At the LDA level, Ca4SO3 (Pm-3m, cubic) (remark: doubtful: it includes the strain energy of another functional's geometry) shows an energy of mixing ΔE_mix (reference states: CaS and CaO, both in space group Fm-3m) of 267.2 meV atom⁻¹. At the PET-OMAD-S (machine-learned potential) level, Ca4S3O (Pm-3m, cubic) (remark: doubtful: the cell and its end members may not have kept one structure) shows an energy of mixing ΔE_mix (reference states: CaS and CaO, both in space group Fm-3m) of 178.4 meV atom⁻¹.